Cd4SSe3 (space group Pmn21) (at 4.5 GPa) was studied in OFR2, where its calculated bandgap equals 1.02 eV.